We ran DFT-LDA on SnSi2P3 (space group P1) (remark: doubtful: it includes the strain energy of another functional's geometry) and found that its formation energy per atom is -0.04 eV/atom.

We ran DFT-LDA on ScTaGa (space group P4/nmm) and found that its formation energy per atom is -0.41 eV/atom.

When W<sub>8</sub>Hg (space group No. 139) is calculated with DFT (r2SCAN), the formation energy per atom is 0.32 eV/atom.

We ran DFT (PBEsol) on Sn<sub>4</sub>Ge<sub>7</sub>Si (space group No. 156) and found that its DOS near E<sub>F</sub> (about ±0.4 eV) is 0.174 states/eV per atom, its Voigt–Reuss–Hill shear modulus is 28.34 GPa, its VRH-averaged elastic modulus E is 72.81 GPa, its C<sub>11</sub> is 90.60 GPa, its C<sub>12</sub> is 41.42 GPa and its C<sub>13</sub> is 31.13 GPa.

We ran hybrid DFT (HSE06) on Sc3MgAg2 (space group P4/mmm) and found that its lowest q = 0 optical phonon frequency ν<sub>opt</sub> (minus sign if imaginary) is 75.32 cm^-1.

When B2 MnPd (space group Pm-3m) (+2.4% biaxial strain in the (001) plane) is calculated with MACE-MPA-0 (machine-learned potential) (remark: not the ground state), the lowest q = 0 optical phonon frequency ν<sub>opt</sub> (minus sign if imaginary) is 170.3 cm^-1.

We ran r2SCAN+SOC on ordered Sc<sub>4</sub>ZrZn<sub>0.5</sub>Hg<sub>0.5</sub> (space group No. 139) and found that its DOS near E<sub>F</sub> (about ±0.4 eV) is 1.271 states/eV per atom.

When AuBa2N (space group R-3m) is calculated with DFT (PBEsol), the conduction-band effective mass is 0.20 m_e.

When AgInGeSe4 (space group I-4) (+1.5% uniaxial strain along [001], other dimensions held) is calculated with hybrid DFT (HSE06) (remark: without LO-TO splitting), the maximum zone-center phonon frequency (no LO-TO splitting) is 278 cm^-1.

When CsInBr<sub>2</sub> (space group No. 166) (ε<sub>biax</sub> = +1.5% in the (0001) plane) is calculated with DFT (PBEsol), the calculated E<sub>g</sub> (direct) is 2.736 eV.

We ran HISS on K<sub>2</sub>NaCuF<sub>6</sub> (space group No. 225) and found that its magnetic moment per atom is 0.20 μ_B/atom.

We ran DFT (PBEsol) on Y<sub>2</sub>PdGa (space group No. 123) and found that its calculated band gap is 0.00 eV.

When La<sub>2</sub>ZnPdO<sub>6</sub> (space group No. 148) is calculated with evGW@r2SCAN, the calculated band gap is 3.59 eV.

We ran DFT (PBEsol) on CsLiTeCl<sub>6</sub> (space group No. 149) (external pressure of 4 GPa) and found that its average volume per atom is 26.1 A^3/atom.

When Cu<sub>4</sub>ZrS<sub>4</sub> (space group No. 121) (ε<sub>biax</sub> = -0.8% in the (110) plane) is calculated with DFT (r2SCAN) (remark: without LO-TO splitting), the maximum zone-center phonon frequency (no LO-TO splitting) is 436 cm^-1.

We ran DFT (r2SCAN) on La2SnSi3Sb2 (space group Fmmm) and found that its mean Si–neighbor distance (12 nearest neighbors) is 3.249 angstrom.